Simulation summary

Task: estimate the PBEsol result for a (010)-oriented orthorhombic ordered W₀.₆Mo₀.₄ surface (space group Fmmm, orthorhombic) (4.4 Å thick film).
Answer: work function φ 4.58 eV

Task: estimate the rigid-ion Morse (force field) result for the (100) surface of bridgmanite (MgSiO3) (space group Pnma) (9.9 Å film).
Answer: surface energy γ 1.80 J m⁻²

Task: estimate the r2SCAN+rVV10 result for monoclinic O₂Pt₂SSe (space group Pm, monoclinic).
Answer: arithmetic mean of the Voigt and Reuss shear moduli 51.36 GPa, polycrystalline Young's modulus (Hill) 128.6 GPa and energy relative to the composition-weighted average of PtOSe and PtOS in their P3m1 forms 0.372 meV atom⁻¹

Task: estimate the optB88-vdW result for a (100)-oriented t-HfO₂ surface (9.0 Å thick film).
Answer: VBM depth below vacuum 5.23 eV